Formula; Symmetry; Theory; Calculated E_gap [eV]
ordered Mg0.6Zn0.4O; I4/mmm; mBJ; 4.0